Rh on Si's site in 4H-SiC (space group P63mc) (4H polytype, hexagonal (h) Si site, charge +1, no free-carrier scattering, 1e20 defects/cm³) was studied in r2SCAN + T-matrix and Boltzmann transport (remark: this method missed its lab check on dopants that give free carriers; the defect's scattering is probably a little low), where its mean phonon-defect scattering rate (2 THz) equals 0.87 ns⁻¹, its mean phonon-defect scattering rate (3 THz) equals 9.5 ns⁻¹, its mean phonon-defect scattering rate (4 THz) equals 200 ns⁻¹, its mean phonon-defect scattering rate (6 THz) equals 110 ns⁻¹, its mean phonon-defect scattering rate (8 THz) equals 63 ns⁻¹ and its mean phonon-defect scattering rate (12 THz) equals 82 ns⁻¹.